Simulation summary

silicon dangling bond backed by one germanium, one oxygen and one silicon atom near the interface of HfO2/SiO2 on Si0.5Ge0.5(001) strained to the silicon lattice (0.4 Å into the Si0.5Ge0.5 from interface 4, the lower (001) face of Si0.5Ge0.5 against SiO2, total charge 0, reaction: Si-H + H′2 → Si-H′ + HH′) was studied in r²SCAN (remark: one path at one site in one model; the products have a lower arrangement; the same calculation in HSE06 missed its lab check), where its EFS relative to isolated neutral passivated site + H2(g) equals 0.50 eV.
Within r²SCAN, an As dangling bond (backed by one Al, one Ga and one In) near the interface of Al2O3 on As-terminated In0.5Ga0.5As(001) (1.1 Å into the In0.5Ga0.5As from interface 1, the upper As-terminated (001) face of In0.5Ga0.5As against Al2O3, total charge 0, reaction: As-H + H′2 → As-H′ + HH′) (remark: one path at one site in one model; an end point may not be fully relaxed; the path dips below its end; not checked against measurements) is found to have an EFS relative to isolated neutral passivated site + H2(g) of 0.52 eV.
an O dangling bond (backed by one Si) near the interface of SiO2 on Si(001) (model 3) (5.3 Å into the amorphous SiO2 from interface 1, total charge 0, reaction: O-H + H′2 → O-H′ + HH′) was studied in r2SCAN+rVV10 (remark: one path at one site in one model; the products have a lower arrangement; the same calculation in HSE06 missed its lab check), where its EFS relative to isolated neutral passivated site + H2(g) equals -0.02 eV.
Within HSE06, a N3≡Ga• dangling bond near the SiO2/GaN polar-face interfaces (0.7 Å into the GaN from interface 1, the Ga face, (0001), of GaN against SiO2, total charge 0, reaction: among the atoms of Ga-H + H′2, a step that breaks Ga-O, Ga-H and H-H and forms Ga-H and H-H) (remark: one path at one site in one model; the products have a lower arrangement; not checked against measurements) is found to have an EFS relative to isolated neutral passivated site + H2(g) of 0.63 eV.
Ge_2O≡Ge dangling bond near the Ge(001)/HfO2 interface (0.4 Å into the Ge from interface 2, the lower (001) face of Ge against HfO2, total charge 0, reaction: Ge-H + H′2 → Ge-H′ + HH′) was studied in HISS (remark: one path at one site in one model; an end point may not be fully relaxed; not checked against measurements), where its EFS relative to isolated neutral passivated site + H2(g) equals 0.57 eV.